Computed values

| Crystal | System | Method | Remark | Intensity-weighted band center in the harmonic approximation [cm⁻¹] | ω_harm (D in place of H) [cm⁻¹] |
|---|---|---|---|---|---|
| amorphous SiO2 with 4.1 OH per nm² | band of the Si-O stretch of OH bonded to Si (mixed with the motion of the slab's own bonds; the lower in wavenumber of 2 such; 4 modes per cell) at the reacting site before the step O-H* + Hf(NEtMe)4 → O-Hf(NEtMe)3* + HNEtMe, 1.5 nm² cell | r²SCAN+rVV10 | such values missed their lab check in r2SCAN+rVV10; one small patch, and a learned potential made the glass | 964 | 918 |